Q: What does optB88-vdW//rev-vdW-DF2 give for MoI* → Mo* + I* on Mo(321) (remark: this method puts whole depositions too far uphill)?
A: The energy change of the surface reaction, each species adsorbed on its own is 0.09 eV.

Q: What does RPBE//rev-vdW-DF2 give for the reaction Ru(tmm)(CO)* → Ru(tmm)* + CO* on Ru(10-15) (tmm: trimethylenemethane) (remark: this method puts whole depositions too far uphill)?
A: The energy change of the surface reaction, each species adsorbed on its own is 0.27 eV.

Task: estimate the rev-vdW-DF2 result for the dissociation of adsorbed CH3CNHCH3 into adsorbed CH3CNHCH2 and H on Rh(111) (remark: not checked against measurements).
Answer: energy change of the surface reaction, each species adsorbed on its own 0.01 eV

Task: estimate the r2SCAN+rVV10//rev-vdW-DF2 result for the reaction MoF6* → MoF5* + F* on Si-terminated tetragonal MoSi2(112) precovered with 16.9 Si per nm² (1.24 nm² cell) (remark: this method puts whole depositions too far uphill; the layer rearranges into a lower form than its reference; the surface itself rearranges; an adsorbed state may be short-lived; a ligand has nearly left the adsorbed molecule; the layer has a lower arrangement that the search missed).
Answer: energy change of the surface reaction, each species adsorbed on its own -0.47 eV

Q: What does HSE06-D3(BJ)//r2SCAN+rVV10 give for the etch step (*O)3SiF + HF(g) + H2O(g) → (*O)2SiF2 + *OH + H2O(g) (HF breaking the Si-O back bond, with H2O as the proton's relay) on amorphous SiO2 surface with 1.4 free OH/nm² (1.45 nm² slab cell, reaction at the Si with starting bonds of 1.58 Å to F and 1.62, 1.64 and 1.66 Å to O, of which the 1.66 Å one is cleaved) (remark: not checked against measurements; one patch of a glass that a learned potential made; one site of one small amorphous model; the surface is metastable, as it has a lower form)?
A: The ΔEr for the most favorable site identified (isolated reactants → isolated products) is -1.93 eV and the ΔE_rxn from isolated reactants to adsorbed products (before desorption) is -2.36 eV.